Task: estimate the PBE0-D3(BJ)//ωB97X-D3(BJ) result for the gas-phase ligand exchange Hf(N(CH3)2)3Cp + BH3 → HfH(N(CH3)2)2Cp + BH2N(CH3)2 (remark: not checked against measurements).
Answer: reaction enthalpy ΔH$_{r}$ (298 K) -85.6 kJ mol⁻¹